Ga1 In1 O4 Zn1, struck O lattice atom, layered, Ga/Zn-ordered structure, axes b < a < c, bonded to 1 Ga and 3 In, 182-atom cell at 0 K, kicked about 3° off [001], 56° from pointing at a bonded neighbour, on a line that passes 1.7 Å from the O atom 4.5 Å ahead / r2SCAN molecular dynamics (remark: this method missed its lab check in oxides; may be off, as a trajectory didn't conserve energy well; from the kinematics of one head-on collision with a free atom) / threshold H ion energy for any lasting displacement damage 67.3 eV / threshold He ion energy for any lasting displacement damage 23.4 eV / threshold B ion energy for any lasting displacement damage 15.6 eV / threshold F ion energy for any lasting displacement damage 15.1 eV / threshold Ar ion energy for any lasting displacement damage 18.4 eV / threshold As ion energy for any lasting displacement damage 25.9 eV
Sn on Ga's site with added H near the interface of amorphous Al2O3 on β-Ga2O3(-201), 0.5 Å into the β-Ga2O3 from interface 1 / hybrid DFT (HSE06) (remark: one site in one model; shallow levels aren't counted; includes a wider rearrangement of the stack) / favoured charge state q at EF = E_VBM of β-Ga2O3 2 e / stable charge state at EF = CBM of β-Ga2O3 0.00 e
entrance-channel complex of gas-phase protonolysis, Hf(N(CH3)2)4 + CH3OH → Hf(N(CH3)2)3(CH3O) + HN(CH3)2, singlet / ωB97M-V//ωB97X-D3(BJ) (remark: not checked against measurements) / 298 K enthalpy referenced to the isolated reactants -48.8 kJ/mol
gas-phase dissociative electron attachment e⁻ + As(OH)(OiPr)2 → As(OH)(OiPr)⁻ + OiPr / PBE0-D3(BJ)//ωB97X-D3(BJ) (remark: not checked against measurements) / 0 K thermochemical threshold energy 2.47 eV
bare ruthenium (0001) substrate, band of the symmetric Ru-C stretch of CH3 bonded to three Ru (one mode per cell) at the reacting site after the step OMe* → O* + CH3* (earlier: OMe is adsorbed alone), 1.0 nm² cell / r2SCAN+rVV10 (remark: not checked against measurements; the product may have lower forms) / infrared intensity per cell for polarization perpendicular to the surface 0.3 km/mol
wurtzite GaN, substitutional magnesium on the gallium site complexed with substitutional aluminum on the gallium site, charge -1, atom: Mg with 4 N at 2.03 to 2.04 Å, part of the defect / DFT (r2SCAN) / net Bader charge on Mg in the ground state 1.62 e
aqueous cleavage of the Si-Si bond of SiHF-Si on an edge of a ten-atom cage cut from silicon and capped with H, as on a (100) face (a cluster model of silicon) by acid hydrolysis with H3O⁺, 3 further explicit waters, etchant at 1 mol/L, an alternative to the lowest path found, direct path with no adduct / PBE0-D3(BJ)/SMD//B3LYP-D4 (remark: this method missed its lab check; probably too high, as the hydronium must stay beside the bond) / ΔG‡ at 25 °C (maximum rise in G from the reactants or any prior minimum) 148.7 kJ/mol
bare Ag(111), band of the rock of CH3 bonded to Si (mixed with the antisymmetric Si-C stretch of CH3 bonded to Si; the 3rd highest in wavenumber of 3 such; 2 modes per cell) at the reacting site after the step SiMe3(NMe2) → SiMe3* + NMe2*, 1.2 nm² cell / r2SCAN+rVV10 (remark: the product may have lower forms) / contribution of the assigned motion to the band 57 %
As_Si in the vicinity of the Si4O5N2/Si(001) interface, 1.6 Å into the amorphous Si4O5N2 from interface 2, at a site bonded to 1 N + 3 O / DFT (r2SCAN) (remark: one site in one model; shallow levels aren't counted; includes a wider rearrangement of the stack) / stable charge state at the Si VBM 1 e / charge state of lowest formation energy at the Si conduction band minimum 0.00 e
reaction of [Cu(H2O)6]²⁺ with C5H8NO2⁻ in water to give [Cu(C5H8NO2)(H2O)3]⁺ and 3 H2O, ligand, in any protonation state: L-prolinate / r2SCAN-D4/SMD//B3LYP-D4 with 12 explicit outer waters (remark: the same calculation in ωB97M-V/SMD missed its lab check; the method's mean absolute error on like measurements is 2.9 log units) / decadic logarithm of the complexation constant at 25 °C 14.5
β-phase Si3N4(0001) at coverages of 6.0 NH2 nm⁻² and 6.0 NH nm⁻², reaction N-Zr(NMe2)3* + N2H4 → N-Zr(NMe2)2(NHNH2)* + HNMe2 (co-reactant's ligand exchange; following N-H* + Zr(NMe2)4 → N-Zr(NMe2)3* + HNMe2; the grafted Zr is bonded to one NH and one NH2 of the surface), 1.50 nm² cell / transition-state theory on RPBE//r2SCAN+rVV10 (remark: r2SCAN+rVV10 missed its lab check on barriers) / base-10 logarithm of the forward reaction rate constant (s⁻¹) from the adsorbed complex at 100 °C -3.5 / base-10 logarithm of the forward reaction rate constant (s⁻¹) from the adsorbed complex at 200 °C 0.0 / base-10 logarithm of the forward reaction rate constant (s⁻¹) from the adsorbed complex at 300 °C 2.3 / base-10 logarithm of the forward reaction rate constant (s⁻¹) from the adsorbed complex at 400 °C 3.9
Si(100)-(2×1), with one Br on each dimer atom, one impact of a neutral 25 eV Xe atom, incident along the normal, on a line that passes 0.93 Å from Br 2.1 Å above the top and 0.70 Å from Si at the top, slab at 0 K / RPBE on r2SCAN geometries (remark: not checked against measurements; one trajectory, not a mean) / post-impact energy of the relaxed slab and all species leaving it, kinetic energy excluded, with respect to the original slab and the isolated projectile 3.65 eV
alpha-Al2O3 in R-3c, interstitial Ta / DD-RSH-CAM (remark: a lower state may be missing; the guest may have taken a host atom's site; an unsure finite-size correction; this method missed its lab check on levels) / ZPL of the conduction-band-to-defect transition (initial charge state +5) 5.74 eV / lattice reorganization energy λ (e⁻ capture, initial q = +5) 1.41 eV / mean phonon energy ħω for electron capture at q = +5 99 meV / lower bound on the Huang–Rhys factor S for electron capture in charge state +5 14.3 / classical activation energy for non-radiative electron capture by a centre of charge +5 3.33 eV / PL peak position for radiative electron capture by the +5 charge state 4.33 eV
α-cristobalite SiO2(101) with 4.9 single silanols per nm², band of the O-H stretch of hydrogen-bonded OH bonded to Si (one mode per cell) at the reacting site after the step Zn-O-H* + Hf(NMe2)4 → Zn-O-Hf(NMe2)3* + HNMe2 (earlier: ZnMe2 binds at O-H and loses Me as CH4, then H2O replaces the grafted group's Me with OH, releasing CH4), 1.6 nm² cell / rev-vdW-DF2 (remark: the product may have lower forms) / average length of the stretching bonds 1.024 angstrom
Si3H8 adsorbed on Si-terminated MnP-type RhSi(011) (axes b < a < c) precovered with 4.4 PF3 per nm², 1.58 nm² cell / RPBE//rev-vdW-DF2 (remark: the same calculation in rev-vdW-DF2 missed its lab check on clean surfaces; it may split as it lands; an adsorbed state may be short-lived; it binds differently on the clean surface) / change in E_ads with respect to the pristine surface (positive = less strongly bound) 0.02 eV
a-In–Ga–Zn–O with cation ratio In:Ga:Zn = 1:2:1, Zn atom (bonded to 4 O; to 5 O without the defect; 2.51 Å from the defect) at an O vacancy with one H 3.9 Å away (charge -1; as H on metal; the missing O was bonded to 1 In, 2 Ga and 1 Zn; the metals nearest to the vacant site are Ga at 1.8 Å, In at 2.0 Å, In at 2.2 Å, Zn at 2.5 Å and In at 3.2 Å) / DFT (r2SCAN) (remark: not checked against measurements; a learned potential made the glass; the structure isn't a minimum in HSE06; metals trap two of the electrons, and in HSE06 such forms are almost never as stable as charge +1; without the cell's charged background, about 0.2 eV higher per unit of positive charge; with the core hole its sign may differ) / Zn 1s binding energy shift without final-state effects, relative to the Zn average in the defect-free film 0.00 eV / initial-state chemical shift of the Zn 1s XPS binding energy from the same atom's defect-free value -0.28 eV
Ni(iPr-amd)2 adsorbed on Ni/Si-terminated NiSi(111) precovered with 7.8 Ni per nm², 1.54 nm² cell, iPr-amd: N,N'-diisopropylacetamidinate / rev-vdW-DF2 (remark: the surface itself rearranges; close to its periodic image, so may depend on the cell's size) / max. Ni-N bond length (adsorbate) 2.04 angstrom / max. C-N bond length (adsorbate) 1.51 angstrom
Si0.5Ge0.5(100)-(2×1), with one Cl on each dimer atom, etch step (*Si)GeCl3 → *SiCl + GeCl2(g) (GeCl2 leaving; once the site has reacted with 2 Cl2), at the Ge that starts bonded to Cl at 2.18, Cl at 2.18, Cl at 2.20, Cl at 2.77 and Si at 2.53 Å, whose 2.18 Å bond breaks, whose 2.53 Å bond breaks, 1.22 nm² cell / r2SCAN+rVV10 (remark: includes the strain of a crowded layer; one random arrangement of the alloy; so low a frequency is only rough) / ν_imag(TS) (lower bound) 91 cm-1
α-Ge, nitrogen substitutional complexed with a carbon substitutional, at the measured lattice, charge 0, spin 1/2, about C3v symmetry, nucleus: Ge with 4 Ge at 2.44 to 2.45 Å, 6.4 Å from the atom with the most spin, mean of 3 alike / PBEsol on HSE06 geometries / atomic spin population (Voronoi partitioning) 0.010 electrons
the reaction Si3H8* + F* → SiH3SiH2SiH2* + HF* on Ru/Si-terminated CsCl-type RuSi(110) precovered with 12.3 F per nm², 0.97 nm² cell / optB88-vdW//rev-vdW-DF2 (remark: the same calculation in rev-vdW-DF2 missed its lab check on clean surfaces' barriers; the surface itself rearranges; the layer rearranges into a lower form than its reference; an adsorbed state may be short-lived; it may split as it lands; the layer has a lower arrangement that the search missed; the barrier may be too high, as the path starts above the reactants' lowest state; may include a further rebuilding of the surface) / activation energy relative to the separately adsorbed reactants 2.47 eV
interface-adjacent O vacancy for o-HfO2(100) on a-Al2O3, 1.9 Å into the amorphous Al2O3 from interface 2, at a site bonded to 3 Al, Fermi level at the VBM of orthorhombic HfO2, against O2 molecules / HISS (remark: one site in one model; not converged with the cell's size; not checked against measurements) / E_f (q = +1) 3.13 eV / E_f (q = 0) 6.86 eV
near-interfacial V_O defect with one S atom added, a-Al2O3 on a-InGa3Zn2O8, 0.3 Å into the amorphous InGa3Zn2O8 from interface 1 / TASK (remark: one site in one model; shallow levels aren't counted; the passivant doesn't stay bonded at the defect; includes a wider rearrangement of the stack; a more oxidized form may be more stable; a charge that is stable in HSE06 wasn't tried in r2SCAN; its depth differs with its charge) / stable charge state at the VBM of amorphous InGa3Zn2O8 6 e
monoclinic HfO2, substitutional scandium on the hafnium site complexed with substitutional sulfur on the oxygen site, in its lowest form at each charge / DFT (r2SCAN) (remark: not checked against measurements) / algebraically smallest eigenvalue of Pij, the elastic dipole tensor, in the +3 charge state with EF at the valence-band edge (positive if the crystal expands) 2.3 eV / intermediate principal value of the elastic dipole tensor (positive = expansive) for charge state +3, Fermi level at the VBM 8.6 eV / largest principal value of the elastic dipole tensor in charge state +3 with the Fermi level at the VBM (positive for lattice expansion) 19.2 eV
a-In–Ga–Zn–O with cation ratio In:Ga:Zn = 2:1:3, O atom (bonded to 2 In and 2 Zn; 3.86 Å from the defect) at interstitial H (charge -1; as a hydroxyl; nearest metals Zn at 2.4 Å, Ga at 2.4 Å, Zn at 2.4 Å, Zn at 2.7 Å and Ga at 3.1 Å) / DFT (r2SCAN) (remark: such values missed their lab check; a learned potential made the glass; it may ionize in a larger cell; metals trap two of the electrons, and in HSE06 such forms are almost never as stable as charge +1) / ¹⁷O quadrupole coupling constant (C_Q) 2.64 MHz / electric-field-gradient (EFG) asymmetry η 0.19
Si3H8(ads) → SiH3SiHSiH3(ads) + H(ads) on Mo3Si(110) (Si termination, Cl precoverage 8.9 nm⁻²), 1.35 nm² cell / r2SCAN+rVV10//rev-vdW-DF2 (remark: the same calculation in rev-vdW-DF2 missed its lab check on clean surfaces' barriers; the saddle has no imaginary mode on a rigid slab; the layer rearranges into a higher form than its reference, and a lower one may exist; the barrier may be too low, as DFT didn't follow the whole path; the saddle is mainly another motion than the bond's breaking) / forward barrier Ea,fwd, referenced to the adsorbed reactant 2.39 eV / transition-state energy referenced to the vapour-phase reactant 1.94 eV
Ru2Al3 in I4/mmm, free-standing 0.77 nm diameter [110] nanowire, 15 atoms per repeat, as Al9Ru6 / PBEsol + non-self-consistent spin-orbit coupling on rescaled r2SCAN geometries / N(EF) 0.496 states/(eV atom)
reaction Ir(EtCp)(chd)* → Ir(cyclo[C(CHCH3)CHCHCHCH])(chd)* + H* on Ir(211), chd: 1,3-cyclohexadiene / harmonic transition-state theory on RPBE//rev-vdW-DF2 (remark: an adsorbate's ring lies on the surface, and has nearly left its metal; the saddle is mainly another motion than the bond's breaking) / base-10 logarithm of the forward reaction rate constant in s⁻¹ at 200 °C 8.4 / base-10 logarithm of the forward reaction rate constant in s⁻¹ at 300 °C 9.1 / base-10 logarithm of the forward reaction rate constant in s⁻¹ at 400 °C 9.5 / log10 of the reverse rate constant in s⁻¹ at 300 °C, per site at unit coverages -1.5
the reaction SiCl2* → SiCl* + Cl* on Mo/Si-terminated tetragonal MoSi2(110) / optB88-vdW//rev-vdW-DF2 (remark: not checked against measurements) / ΔE_rxn (species adsorbed separately) -0.32 eV
bulk InF3 in R-3c, etch reaction InF3(s) + CH3SH(g) → InF2(SCH3)(g) + HF(g) / RPBE//r2SCAN+rVV10 (remark: only r2SCAN+rVV10 has a lab check's verdict) / energy of the overall reaction per atom removed 1.49 eV
gaseous InClI2, name: chlorodiiodoindium / G0W0@ωB97X-D3(BJ)//ωB97X-D3(BJ) (remark: not checked against measurements) / binding energy of occupied level 8 counted down from the HOMO, degenerate levels counted once 21.4 eV / binding energy of occupied level 9 counted down from the HOMO, degenerate levels counted once 24.3 eV / binding energy of occupied level 10 counted down from the HOMO, degenerate levels counted once 26.2 eV / binding energy of occupied level 11 counted down from the HOMO, degenerate levels counted once 26.4 eV
(0001) surface of AlN, three quarters of its topmost aluminum atoms capped by NH2 and the remainder by NH3, following adsorption of 4.0 HCl per square nanometer, removal of one surface atom as NH3(g), 1.00 nm² cell / RPBE//r2SCAN+rVV10 (remark: not checked against measurements; an upper bound; the polar slab has an unscreened field) / removal energy of the most easily removed site found, with surface species providing any ligands 0.12 eV
aqueous-phase scission of the Si-C linkage by OH⁻ in the Si(OH)3-CH3 cluster representing an organosilicate low-κ dielectric, 4 further explicit waters, etchant at 1 mol/L, associative path / LC-ωPBE-D3(BJ)/SMD//B3LYP-D4 (remark: this method missed its lab check; B3LYP-D4 and ωB97M-V disagree, so the saddle may be misplaced) / ΔG‡ at 25 °C (maximum rise in G from the reactants or any prior minimum) 147.1 kJ/mol / log10 k (Eyring, per bond, k in s⁻¹, 25 °C, 1 M etchant) -13.0